## FeB-type titanium monoboride, (001) facet, 6.7 Å thick film
DFT-LDA results
mean distance to the nearest neighbour: 1.984 Å
distance between the film's outermost nuclei: 5.601 Å
shortest distance between two atoms: 1.705 Å

## rhombohedral Sb2SeTe2 (R3m, rhombohedral), sheet, 2L
PBE+D3(BJ) results
hole mass (harmonic mean over directions): 0.231 m_e

## tetragonal ordered Be4CuMg0.5Cd0.5 (P-4m2, tetragonal), Ni_Cu, 1/8 substitution
GGA-PBE results
density of states within about 0.4 eV of the Fermi level: 0.156 states/eV per atom

## tetragonal ThRh2Si2 (I4/mmm, tetragonal), Al_Si, 1/10 substitution
r2SCAN meta-GGA results
density of states within about 0.4 eV of the Fermi level: 0.504 states/eV per atom

## monoclinic Mg3Cd3Te5Se (Cm, monoclinic)
GGA-PBE results
hole mass (harmonic mean over directions): 0.396 m_e
energy of mixing from Cd6Te5Se and Mg6Te5Se in the P31m structure: 10.02 meV/atom

## Al4P2AsSb (R3m), (11-20) surface, 4.0 Å film
HSEsol results
calculated band gap: 2.57 eV

## cubic Mo6InAs (Pm-3, cubic), Ga_In, 1/4 substitution
r²SCAN+SOC results
density of states within about 0.4 eV of the Fermi level: 0.499 states/eV per atom

## trigonal TiSiC2 (P3m1, trigonal), (11-20) facet, 8.1 Å thick film
GGA-PBEsol results
surface energy: 2.08 J/m2